r2SCAN predicts that Ru₃Nb₂Ta (Pmma, no. 51) has a formation energy per atom of -0.35 eV atom⁻¹.